First-principles data

ωB97M-V/SMD//B3LYP-D4 gives the second transition state in the aqueous cleavage of the Ti-O bond of Ti(OH)3-OTi(OH)3 (a cluster model of TiO2) by H3PO4 (3 further explicit waters, etchant at 1 mol/L, a path on which the metal first binds the new group; at this point: Ti-O forms) a Ti(central)–O(leaving) Wiberg index of 1.05, an IAO-derived charge of the titanium center of 1.50 e, an IAO charge q(O) of the leaving atom of -0.69 e and a Wiberg bond index of the forming Ti–O bond of 0.05.
a collision-limit estimate on r2SCAN-D4//PBE0-D3(BJ) predicts that the gas-phase reaction InMe3 → InMe2 + Me (remark: not checked against measurements) has a log10 of the upper-bound first-order rate constant (s⁻¹) in the high-pressure limit at 200 °C of -8.1, a log10 of the upper-bound first-order rate constant (s⁻¹) in the high-pressure limit at 300 °C of -3.5 and a log10 of the upper-bound first-order rate constant (s⁻¹) in the high-pressure limit at 400 °C of -0.2.